- WAl12 (Im-3), r2SCAN structure: r²SCAN + Boltzmann transport with a constant mean free path (remark: this method missed its lab check) normal Hall coefficient at 295 K (low field, negative for n-type conduction) -5.92 ×10⁻¹⁰ m³/C
- SnNi2P (Pnma), r2SCAN-optimized geometry with lattice parameters b < c < a: PBEsol + Boltzmann transport with a constant relaxation time (remark: the same calculation in r2SCAN missed its lab check on Hall coefficients for a constant mean free path; so anisotropic that a polycrystal's value can lie far from the mean) low-field Hall coefficient R0 for H ∥ a at T = 295 K 3.21 ×10⁻¹⁰ m³/C, ordinary low-field Hall coefficient RH for B ∥ b at 295 K (negative for electrons) -0.725 ×10⁻¹⁰ m³/C, initial slope dρ_H/dB of the ordinary Hall resistivity at 295 K for B ∥ c (negative if electron-like) 1.69 ×10⁻¹⁰ m³/C, ordinary ⟨RH⟩ (295 K, B → 0, orientation average) 1.39 ×10⁻¹⁰ m³/C
- tetragonal Nb5Ge3, geometry optimized at the r²SCAN level: r²SCAN + Boltzmann transport with a constant relaxation time (remark: this method missed its lab check on Hall coefficients for a constant mean free path) low-field Hall coefficient R0 for H ∥ a at T = 295 K -11.0 ×10⁻¹⁰ m³/C, initial slope dρ_H/dB of the ordinary Hall resistivity at 295 K for B ∥ c (negative if electron-like) -5.74 ×10⁻¹⁰ m³/C, ordinary ⟨RH⟩ (295 K, B → 0, orientation average) -9.25 ×10⁻¹⁰ m³/C
- rock-salt scandium monophosphide: RPBE + Boltzmann transport with electron-phonon scattering (remark: the same calculation in r2SCAN missed its lab check on Hall coefficients for a constant mean free path; may not be converged; the functionals disagree on the Hall coefficient's sign) normal Hall coefficient at 295 K (low field, negative for n-type conduction) -0.391 ×10⁻¹⁰ m³/C, phonon-limited μH(295 K) 2.4 cm²/(V s)
- Mo3Se4 (R-3), geometry optimized at the r²SCAN level: r²SCAN + Boltzmann transport with a constant mean free path (remark: this method missed its lab check; the bands' parts of the mean Hall coefficient nearly cancel, so unequal scattering could change even its sign) low-field Hall coefficient R0 for H ∥ a at T = 295 K 9.74 ×10⁻¹⁰ m³/C, initial slope dρ_H/dB of the ordinary Hall resistivity at 295 K for B ∥ c (negative if electron-like) 20.2 ×10⁻¹⁰ m³/C, ordinary ⟨RH⟩ (295 K, B → 0, orientation average) 13.2 ×10⁻¹⁰ m³/C
- GaPd2Sc (Fm-3m), geometry optimized at the r²SCAN level: r²SCAN with spin–orbit coupling + Boltzmann transport with a constant mean free path (remark: the same calculation in r2SCAN missed its lab check; the lattice has imaginary phonons at 295 K in one or more functionals) normal Hall coefficient at 295 K (low field, negative for n-type conduction) 1.00 ×10⁻¹⁰ m³/C
- dinickel phosphide (P-62m), geometry optimized at the r²SCAN level: LAK + Boltzmann transport with a constant mean free path (remark: the same calculation in r2SCAN missed its lab check; a component's sign depends on the scattering that is assumed) low-field Hall coefficient R0 for H ∥ a at T = 295 K 1.85 ×10⁻¹⁰ m³/C, initial slope dρ_H/dB of the ordinary Hall resistivity at 295 K for B ∥ c (negative if electron-like) 2.09 ×10⁻¹⁰ m³/C, ordinary ⟨RH⟩ (295 K, B → 0, orientation average) 1.93 ×10⁻¹⁰ m³/C
- RhTe (P63/mmc), r2SCAN structure: PBEsol + Boltzmann transport with a constant relaxation time (remark: the same calculation in r2SCAN missed its lab check on Hall coefficients for a constant mean free path; the mean Hall coefficient's sign depends on the scattering that is assumed) low-field Hall coefficient R0 for H ∥ a at T = 295 K 0.651 ×10⁻¹⁰ m³/C, initial slope dρ_H/dB of the ordinary Hall resistivity at 295 K for B ∥ c (negative if electron-like) -1.09 ×10⁻¹⁰ m³/C, ordinary ⟨RH⟩ (295 K, B → 0, orientation average) 0.072 ×10⁻¹⁰ m³/C